compound & space group & case & method & heat of solution of As [eV] & heat of solution of As at saturation [eV] & change of volume by one atom of As [Å³] & excess of the heat at saturation over that from the element [eV] \\
\hline
FeGe & Immm & dilute As solute & r²SCAN & -0.37 & -0.22 & 0.4 & 0.15 \\